PBEsol ΔSCF on r2SCAN+rVV10 geometries predicts that a surface Co atom (bonded to 9 Co, and to O of the adsorbate; 0.1 Å above the adsorbate-free surface's top heavy atom; one of 2 alike) beside intact adsorbed butanal on pristine Co(0001) (areal coverage of 1.19 per square nanometer) (remark: its lab check passed, but had no case like this; about the mean of a spin-split line) has a core-level Co 2p3/2 binding-energy shift (relative to the substrate's own line) of -0.15 eV.